First-principles data

vacancy-ordered double perovskite Rb2ZrCl6 [Fm-3m, #225], neutral Zr-site vacancy, calculated in a cell of 36 atoms; r2SCAN meta-GGA; total spin moment per cell 4 μ_B; largest local spin magnetic moment μ_spin 0.624 μ_B
rhombohedral LaAlO3, Na at the Al position, sublattice concentration 1/8; r2SCAN meta-GGA; total spin moment per cell 2 μ_B; largest local spin magnetic moment μ_spin 0.123 μ_B